NH2/OH/NH-terminated amorphous Si2N2O (1.7, 3.4 and 3.4 groups/nm², respectively), reaction O-H* + Mo(PhEt)2 → O-Mo(PhEt)(PhEt·H)* (Mo(PhEt)2 = bis(ethylbenzene)molybdenum), 1.18 nm² periodic slab, gas held at 10 Pa / transition-state theory on r²SCAN+rVV10 (remark: this method missed its lab check on sticking probabilities; a higher saddle may lie on the way; a lower path may exist; an unconfirmed saddle; from a constrained structure, not a true saddle; its edge-sharing tetrahedra may be unusually reactive; one patch of a glass that a learned potential made; the slab has a lower form) / Arrhenius activation energy at 250 °C, relative to the adsorbed state 1.32 eV / lg(A/s⁻¹) for the forward reaction of the adsorbed reactant, T = 250 °C 11.9 / log k (base 10, k in s⁻¹) for the surface reaction from the adsorbed state at 250 °C -0.8 / log10 of the rate constant of the reverse reaction in s⁻¹ at 250 °C 7.5 / log10 of the site-normalised forward rate (s⁻¹) at 250 °C, reverse step neglected -6.6
bare Co(0001), reaction Ru(PhEt)(Et-chd) → Ru(Et-chd)* + PhEt* (Ru(PhEt)(Et-chd) = (1-ethyl-1,4-cyclohexadiene)(ethylbenzene)ruthenium), 1.47 nm² cell / r²SCAN+rVV10 (remark: not checked against measurements) / reaction energy with the products still adsorbed, referenced to the separated reactants -3.01 eV
W(110), with half a layer of O in threefold hollows (2×1), MoO2Cl2 adsorbed on a full inhibitor layer of aniline (bound by aniline → C6H6N* + ½ H2; 3.5 per nm²), less one molecule per cell,, 1.70 nm² cell / r²SCAN+rVV10 / shortest distance from the molecule's O to the surface's W 2.04 angstrom / vertical distance of the precursor's Mo above the undisturbed layer's highest heavy atom -2.4 angstrom / net Bader charge of the adsorbed molecule -1.06 e
amorphous SiO2 surface bearing 4.1 OH groups per nm², reaction Ru(tmm)(CO)3 → Ru(tmm)(CO)2* + CO (Ru(tmm)(CO)3 = tricarbonyl(trimethylenemethane)ruthenium) at a full inhibitor layer of phenol (bound by phenol + OH* → C6H5O* + H2O; 4.1 per nm²), less one molecule per cell,, 1.45 nm² periodic slab, gas held at 10 Pa / transition-state theory on ωB97M-V//r²SCAN+rVV10 (remark: not checked against measurements; from a constrained structure, not a true saddle; one patch of a glass that a learned potential made; the constraint may raise the top; the slab has a lower form; with estimated vibrations) / log k (base 10, k in s⁻¹) for the surface reaction from the adsorbed state at 250 °C -10.5
amorphous HfO2 surface bearing 6.7 OH groups per nm², dicarbonyl(cyclopentadienyl)cobalt adsorbed, 1.19 nm² periodic slab model / transition-state theory on HSE06-D3(BJ)//r²SCAN+rVV10 (remark: not checked against measurements; one patch of a glass that a learned potential made) / Arrhenius activation energy for molecular desorption (250 °C) 1.00 eV / decadic logarithm of the molecular desorption rate constant in s⁻¹ at 150 °C 6.0 / decadic logarithm of the molecular desorption rate constant in s⁻¹ at 250 °C 8.3 / decadic logarithm of the molecular desorption rate constant in s⁻¹ at 350 °C 9.8 / decadic logarithm of the molecular desorption rate constant in s⁻¹ at 450 °C 10.9
pristine Ru(0001), bis(ethylcyclopentadienyl)ruthenium adsorbed on a full inhibitor layer of 1,3-diisopropylimidazol-2-ylidene (bound by IiPr → C9H15N2* + ½ H2; 1.9 per nm²), less one molecule per cell,, 1.57 nm² periodic slab model / r²SCAN+rVV10 / shortest distance from the molecule's H to the surface's Ru 1.80 angstrom / closest Ru···Ru contact between the adsorbed molecule and the surface 2.43 angstrom / vertical distance of the precursor's Ru above the undisturbed layer's highest heavy atom -2.0 angstrom / net Bader charge of the adsorbed molecule -0.34 e
bare TiN(100) slab, reaction SiMe2(C2H4CF3)(NMe2) → SiMe2(C2H4CF3)* + NMe2* (SiMe2(C2H4CF3)(NMe2) = (dimethylamino)dimethyl(3,3,3-trifluoropropyl)silane), 1.16 nm² periodic slab, gas held at 10 Pa / transition-state theory on r²SCAN+rVV10 (remark: this method missed its lab check on sticking probabilities; the product can fall back, so it assumes a further step that takes 1 s; with estimated vibrations) / log10 of net reaction events per site per second at 150 °C, disregarding competing reactions -8.9 / log10 of net reaction events per site per second at 250 °C, disregarding competing reactions -10.5 / log10 of net reaction events per site per second at 350 °C, disregarding competing reactions -11.6 / log10 of net reaction events per site per second at 450 °C, disregarding competing reactions -12.3
AlN(0001), with NH2 on three in four of the top Al atoms and NH3 on the rest, carrying the product of Mo(PhEt)2 → Mo(PhEt)* + PhEt, reaction Mo(PhEt)* + H2 → Mo(H2)* + PhEt (with the co-reactant's H-H bond parted), 1.00 nm² cell / HSE06-D3(BJ)//r²SCAN+rVV10 (remark: not checked against measurements; its electronic state is in doubt; the polar slab has an unscreened field; the precursor's own reaction is doubtful) / reaction energy to the fully separated products, referenced to the separated reactants 1.53 eV
clean CoSi2(111) terminated by a Si-Co-Si trilayer, MoO2Cl2 adsorbed on a full inhibitor layer of butanethiol (bound by BuSH → C4H9S* + H*; 3.6 per nm²), less one molecule per cell,, 1.10 nm² periodic slab model / rev-vdW-DF2//r²SCAN+rVV10 (remark: not checked against measurements) / molecular adsorption energy (negative if bound) -1.97 eV
hydrogen-terminated germanium (100) (2×1, one hydrogen per dimer atom) compared to amorphous SiO2 with 4.1 OH groups per square nanometer, initial uptake of RuO4 with no inhibitor, precursor pressure at the surface 10 Pa / transition-state theory on r²SCAN+rVV10 (no better than guessing on published processes) (remark: this method missed its lab check on sticking probabilities; first steps on ideal surfaces, not a film's selectivity; one patch of a glass that a learned potential made; the limits are for a further step that takes 1 s or no time; the slab has a lower form; this approach missed its lab check on selectivity) / lower-bound log10 uptake selectivity (rate on H-terminated Ge over rate on SiO2) at 150 °C 11.3 / lower-bound log10 uptake selectivity (rate on H-terminated Ge over rate on SiO2) at 250 °C 9.9 / lower-bound log10 uptake selectivity (rate on H-terminated Ge over rate on SiO2) at 350 °C 8.8 / high end of the range of log10(rate of uptake on Ge with H termination / rate on SiO2) at 150 °C 23.4 / high end of the range of log10(rate of uptake on Ge with H termination / rate on SiO2) at 250 °C 22.0 / high end of the range of log10(rate of uptake on Ge with H termination / rate on SiO2) at 350 °C 20.8
(0001) face of beta-Si3N4 carrying 6.0 silicon-hydrogen bonds and 6.0 NH groups per square nanometre, reaction Si-H* + Ru(tmm)(CO)3 → Si-Ru(CO)3(tmm·H)* (Ru(tmm)(CO)3 = tricarbonyl(trimethylenemethane)ruthenium), 1.50 nm² periodic slab model / ωB97M-V//r²SCAN+rVV10 (remark: not checked against measurements) / reaction energy with the products still adsorbed, referenced to the separated reactants 0.18 eV
amorphous Al2O3 surface bearing 7.2 OH groups per nm², Mo(CO)6 adsorbed on a full inhibitor layer of trimethoxy(phenyl)silane (bound by SiPh(OMe)3 + H* → SiC8H11O2* + CH4O; 1.8 per nm²), less one molecule per cell,, 1.11 nm² periodic slab, gas held at 10 Pa / transition-state theory on rev-vdW-DF2//r²SCAN+rVV10 (remark: not checked against measurements; one patch of a glass that a learned potential made; the slab has a lower form; with estimated vibrations) / log10 θ_mol,eq (fractional, non-reactive) at 250 °C -7.3
pristine Cu(111), reaction RuO4 → RuO3* + O* at a full inhibitor layer of 1-octanethiol (bound by OctSH → C8H17S* + ½ H2; 6.1 per nm²), 1.48 nm² periodic slab model / optB88-vdW//r²SCAN+rVV10 (remark: not checked against measurements) / reaction energy with the products still adsorbed, referenced to the separated reactants -0.26 eV
Si(100)-(2×1), with one NH2 and one H on each dimer, and every NH2 on the same side of the row, HfCl4 adsorbed on a full inhibitor layer of butanethiol (bound by BuSH + NH2* → C4H9S* + NH3; 3.4 per nm²), 1.18 nm² cell / r²SCAN+rVV10 (remark: not checked against measurements) / molecular adsorption energy (negative if bound) -0.87 eV
amorphous-like RuO2 layer on Ru(0001) with 3.8 surface OH per nm² (modelling Ru's native oxide), bis(ethylcyclopentadienyl)ruthenium adsorbed on a full inhibitor layer of aniline (bound by aniline + OH* → C6H6N* + H2O; 3.8 per nm²), less one molecule per cell,, 1.57 nm² periodic slab model / transition-state theory on rev-vdW-DF2//r²SCAN+rVV10 (remark: not checked against measurements; its electronic state is in doubt; one patch of a glass that a learned potential made; with estimated vibrations) / Arrhenius activation energy for molecular desorption (250 °C) 1.00 eV / decadic logarithm of the molecular desorption rate constant in s⁻¹ at 150 °C 6.3 / decadic logarithm of the molecular desorption rate constant in s⁻¹ at 250 °C 8.6 / decadic logarithm of the molecular desorption rate constant in s⁻¹ at 350 °C 10.1
Si0.5Ge0.5(100) surface in which each Si–Ge dimer has OH on Si and H on Ge, with the OH alternating between the two sides of the row, reaction O-[C3H9Si]* + MoO2Cl2 → O-MoOCl2(O[C3H9Si])* at a full inhibitor layer of (dimethylamino)trimethylsilane (bound by SiMe3(NMe2) + H* → SiC3H9* + C2H7N; 3.3 per nm²), less one molecule per cell,, 1.22 nm² periodic slab, gas held at 10 Pa / transition-state theory on rev-vdW-DF2//r²SCAN+rVV10 (remark: not checked against measurements; one random arrangement of the alloy; the product can fall back, so it assumes a further step that takes 1 s; with estimated vibrations) / log10 of net reaction events per site per second at 250 °C, disregarding competing reactions -12.5 / log10 of net reaction events per site per second at 400 °C, disregarding competing reactions -12.9 / log10 of net reaction events per site per second at 550 °C, disregarding competing reactions -13.2